Calculated properties

Calculations on a Ge atom (in Cl3Ge; bonded to 3 Cl, and to O of the surface) of reacted GeCl4 (split into Cl3Ge (on O) and Cl (on Hf)) on a-HfO₂ (6.7 OH/nm²) (adsorbate coverage of 0.84 per nm²) with r2SCAN ΔSCF on r2SCAN+rVV10 geometries (remark: its lab check passed, but had no case like this; one small patch, and a learned potential made the glass; a 3p hole stands in for the 3d one; other products may be lower) yield a Ge 3d5/2 core-level binding energy (CLBE, from the surface's pre-adsorption vacuum level, aligned to one measured peak) of 37.30 eV.
Calculations on a surface Ge atom (bonded to 3 Ge, and to C of the adsorbate; 0.4 Å below the adsorbate-free surface's top heavy atom) beside reacted GaEt3 (split into C4H10Ga (on Ge) and C2H5 (on Ge)) on adsorbate-free Ge(100) with buckled Ge-Ge dimers in a p(2×2) arrangement (adsorbate coverage of 0.78 per nm²) with PBEsol ΔSCF on r2SCAN+rVV10 geometries (remark: its lab check passed, but had no case like this; a 3p hole stands in for the 3d one; other products may be lower) yield a Ge 3d5/2 core-level binding energy (CLBE, from the surface's pre-adsorption vacuum level, aligned to one measured peak) of 33.80 eV and a Ge 3d5/2 core-level shift with respect to the substrate line of -0.03 eV.
With HSE06 ΔSCF on r2SCAN+rVV10 geometries, we obtain for a surface Ge atom (bonded to H and 2 Ge, and to Ga of the adsorbate; 0.1 Å above the adsorbate-free surface's top heavy atom) beside reacted GaCl3 (inserted into a surface Ge-Si bond) on Si0.5Ge0.5(100)-(2×1), with one H on each dimer atom (coverage 0.82 per nm²) (remark: its lab check passed, but had no case like this; one random arrangement of the alloy; a 3p hole stands in for the 3d one; other products may be lower) a Ge 3d5/2 core-level binding energy (CLBE, from the surface's pre-adsorption vacuum level, aligned to one measured peak) of 33.84 eV and a Ge 3d5/2 core-level shift with respect to the substrate line of 0.15 eV.
With RPBE ΔSCF on r2SCAN+rVV10 geometries, we obtain for a Ge atom (in GeH; bonded to H, and to 3 Pt of the surface) of reacted GeH4 (split into GeH (on Pt) and 3 × H (on Pt)) on pristine platinum (111) substrate (adsorbate coverage of 0.94 per nm²) (remark: its lab check passed, but had no case like this; a 3p hole stands in for the 3d one; other products may be lower) a Ge 3d5/2 core-level binding energy (CLBE, Fermi-level reference, aligned to one measured peak) of 29.52 eV.